First-principles data

compound, space group, method, Debye temperature from elastic constants [K]
Ta5Pt3, Cmmm, PBEsol, 249.5